DFT results

Calculations on an O atom (bonded to 1 In and 3 Zn at 1.98 to 2.15 Å) in low-density a-InGaZnO4 (ρ = 4.75 g/cm³) (sample 7, generated by quenching, no defect introduced) with r2SCAN with semicore states (remark: such values missed their lab check; a learned potential made the glass; the sign means little, as η is near 1) yield a quadrupole coupling C_Q of ¹⁷O of -2.94 MHz.